DFT (PBE) predicts that Ba4AlFeNb2O12 in Amm2 has a maximum local spin moment of 3.914 μB.
PET-OMat-S (machine-learned potential) gives As2CaPd2 in No. 139 (biaxially strained by -4.5% in the (001) plane) a total energy per atom referenced to zero strain of 25.51 meV atom⁻¹ and an average in-plane normal stress (+ tensile, − compressive) of -4.565 GPa.
hybrid DFT (HSE06) gives In2GaAsSb2 in P3m1 a calculated energy gap of 0.00 eV.
DFT (PBE) predicts that Hf2ZrTi3H6 in Pm (+1.2% uniaxial strain along [001]) has a maximum distance from H to its first-shell neighbors of 2.411 angstrom and an average transverse strain of -0.345 %.
DFT (PBEsol) gives Hf2O6Zr in No. 164 a mass density of 9.352 g/cm3, an average distance from each atom to its closest neighbor of 2.183 angstrom, an a-axis lattice constant of 3.571 angstrom, a c of 8.749 angstrom and an average distance from the Zr site to its 8 nearest neighbors of 2.192 angstrom.
PBE+U predicts that DyTlVO4 in P4/nmm has an a-axis lattice constant of 4.133 angstrom and a c of 12.27 angstrom.
DFT (PBEsol) predicts that K3Na3Au6As4 in Cm (remark: doubtful: the gap is so narrow that the bands may be inverted) has a conduction-band effective mass of 0.13 mₑ.
r²SCAN0 predicts that dolomite-type B2BaO6Ti has a calculated energy gap of 5.38 eV.
PBEsol+SOC predicts that InS (indium monosulfide) in No. 225 (constrained to the InSe lattice) has an electronic DOS in a window of about ±0.2 eV centered on the Fermi energy of 0.542 states/eV per atom.
revTPSS predicts that ordered Mo5Ge1.5Si1.5 in No. 42 has an electronic DOS in a window of about ±0.4 eV centered on the Fermi energy of 0.681 states/eV per atom.
DFT (PBE) gives CrNi2Tb2Tm in No. 62 an a-axis lattice constant of 22.54 angstrom, a lattice constant b of 4.017 angstrom and a c of 5.601 angstrom.
DFT (PBE) gives TiMoRu3Co3 in Pm an average distance from the Ti site to its 12 nearest neighbors of 2.643 angstrom.
vdW-DF gives ordered Mg0.5Cd0.5GeO3 in No. 146 a mh* (harmonic average over directions) of 2.408 mₑ.
DFT (PBE) gives KScHf2O6 in Amm2 a cell volume per atom of 14.0 Å³/atom.
DFT (PBEsol) predicts that ordered PbZr0.5Ti0.5O3 in No. 99 (remark: without LO-TO splitting) has a maximum zone-center phonon frequency (no LO-TO splitting) of 763 cm^-1.
DFT (PBEsol) gives MgHgS2 in R3m an enthalpy of formation of -0.79 eV per atom.